First-principles data

crystal & symmetry & system & theory & remark & result \\
\hline
zircon (ZrSiO$_4$) & - & substitutional yttrium impurity at the zirconium site, charge 0, spin 1/2, about C1 symmetry, nucleus: Y with 8 O at 2.22 to 2.39 Å, part of the defect, 4.83 Å from the atom with the most spin & DD-PBE0 on HSE06 geometries & the defect's images may have set the spin's place; the isotropic part lacks core polarization & isotropic ⁸⁹Y hyperfine coupling a -1.82 MHz; axial ⁸⁹Y hyperfine coupling b (A∥ = a + 2b) -0.68 MHz \\
IrAl intermetallic & Pm-3m, no. 221 & vacancy-mediated scandium diffusion, Ir-site substitutional–vacancy pair, vacancy also on the Ir site & optB86b-vdW on r2SCAN geometries & not checked against measurements; an upper bound; activation energies built on it missed their lab check & migration barrier (in all three dimensions) 4.60 eV; top of the highest hop in which the guest moves (above the lowest guest-vacancy pair) 1.80 eV \\
Pb2ZrTiO6 & R3m & K on Pb's site, on the 3a site with 9 O neighbours at a mean 2.77 Å & DD-RSH-CAM & this charge state isn't settled & distance from the K atom to its nearest neighbour, O (charge +3) 2.68 Å; displacement of the K atom from the lattice site (charge +3) 0.42 Å; distance from the K atom to its nearest neighbour, O (charge -1) 2.81 Å; displacement of the K atom from the lattice site (charge -1) 0.38 Å \\
ordered Hf$_{0.5}$Zr$_{0.5}$O$_2$ & Pc, no. 7 & carbon–magnesium complex (C$_\text{O}$–Mg$_\text{Hf}$), polar orthorhombic phase, Hf and Zr in alternate (001) planes, charge -1, spin 1/2, on the O site with 2 Hf and 1 Zr at a mean 2.11 Å, about C1 symmetry, nucleus: Zr with 6 O at 2.06 to 2.44 Å and 1 C at 2.31 Å, 2.31 Å from the atom with the most spin & DD-PBE0 on HSE06 geometries & - & quadrupole coupling eQVzz/h of ⁹¹Zr 34.7 MHz; net spin on the atom (in its Voronoi cell) 0.041 electrons \\
SiCl4 adsorbed on Si-terminated C54-TiSi2(111) precovered with 13.2 F per nm² & - & 1.36 nm² cell & rev-vdW-DF2 & the surface itself rearranges; the layer rearranges into a lower form than its reference; the layer has a lower arrangement that the search missed; the search may have missed a lower arrangement of the layer; may include a further rebuilding of the surface; the layer is metastable & longest Cl-Si bond length within the adsorbate 2.04 Å \\
non-crystalline In-Zn oxide of metal composition In:Zn = 1:3 & - & O atom (bonded to 4 Zn at 1.95 to 2.02 Å), defect-free, melt-quenched sample 5 & HSE06 on r2SCAN geometries & such values missed their lab check; a learned potential made the glass & quadrupole coupling C_Q of ¹⁷O -2.37 MHz \\
amorphous In-Ga-Zn oxide (In:Ga:Zn = 2:3:1) & - & O atom (bonded to 3 Ga; 2.76 Å from the defect) at interstitial H (charge +1; as a hydroxyl; nearest metals Ga at 2.4 Å, Ga at 2.6 Å, In at 2.7 Å, Ga at 2.8 Å and Ga at 3.0 Å) & LAK on r2SCAN geometries & such values missed their lab check; a learned potential made the glass & quadrupole coupling C_Q of ¹⁷O 4.49 MHz \\
surface step Si$_2$H$_6$* + I* → SiH$_3$SiH$_2$* + HI* on Si-terminated tetragonal MoSi$_2$(112) with 5.6 I per nm² already adsorbed & - & A = 1.24 nm² & RPBE//rev-vdW-DF2 & the surface itself rearranges; the layer rearranges into a higher form than its reference, and a lower one may exist; the search may have missed a lower arrangement of the layer & activation barrier from the separately adsorbed reactants 2.01 eV; reverse activation barrier from the separately adsorbed products 1.53 eV; energy of the transition state less that on the clean surface, both relative to the gas 2.39 eV \\